1. Ag-Zn-Ga compound Ag₂Zn₄Ga (C2/m): DFT-r2SCAN ε1 at 633 nm -16, imaginary permittivity ε″ at 633 nm 29
2. La4MgZn2 (R-3m): DFT-r2SCAN ε1 at 633 nm -3.7, imaginary permittivity ε″ at 633 nm 23
3. α-NbPt₃: DFT-r2SCAN ε1 at 633 nm 16, imaginary permittivity ε″ at 633 nm 29
4. Ca-Pd-Al compound CaPdAl₅ (P4/mmm): DFT-r2SCAN ε1 at 633 nm -3.0, imaginary permittivity ε″ at 633 nm 33